Simulation summary

* H<sub>2</sub>Se on unpassivated, bare Rh(111), molecularly adsorbed at 1.01 per nm²: r2SCAN+rVV10 (remark: at best metastable, as a reacted form is lower in r2SCAN+rVV10) shortest bond from adsorbate Se to surface Rh 2.40 Å, largest change in Se-H bond length on adsorption 0.022 Å